{"compound": "Hf-Fe-Ru-Al compound HfFeRuAl", "space_group": "F-43m, no. 216", "method": "r2SCAN", "computed electronic band gap E_g with SOC included [eV]": 0.00}
{"compound": "nickel cobalt telluride NiCo5Te8", "space_group": "F-43m, no. 216", "method": "r2SCAN", "N(E_F) [per eV per atom]": 0.38}